DFT results

aluminate sodalite Al6Ca4O12S / BSE on r2SCAN / oxygen K-edge XANES linear dichroic signal 0.00 Mb / E_CBM − E_peak for the first O K-edge XANES peak (BSE) 0.4 eV
PdP2O6 (space group Pmna, No. 53) / BSE on r2SCAN / oxygen K-edge XANES linear dichroic signal 1.72 Mb / E_CBM − E_peak for the first O K-edge XANES peak (BSE) 2.8 eV